DFT results

B2FeO6Tl (space group R-3) by r2SCAN+U → crystallographic density Dx 6.14 g/cm^3, signed distance to the hull of all other phases (positive above) -5 meV atom⁻¹
Al2C2NTi5 (space group R-3m) by r2SCAN meta-GGA → crystallographic density Dx 4.28 g/cm^3, signed distance to the hull of all other phases (positive above) 7 meV atom⁻¹, cohesive energy (E_coh) 6.10 eV/atom, DOS at EF 0.41 per eV per atom